DFT results

monoclinic HfO2, titanium-for-hafnium substitution complexed with a carbon-for-oxygen substitution, charge -1, spin 1/2, on the O site with 4 Hf at a mean 2.20 Å, about C1 symmetry, nucleus: Hf with 6 O at 2.03 to 2.28 Å and 1 C at 2.25 Å, 2.25 Å from the atom with the most spin
functional: DFT-HSE06
remark: hardly checked against measurements for such a metal; this charge is never the stable one; the isotropic part lacks core polarization
Hf-177 isotropic HFCC: 30.1 MHz
¹⁷⁷Hf anisotropic hyperfine parameter b (A∥ = a + 2b): 4.43 MHz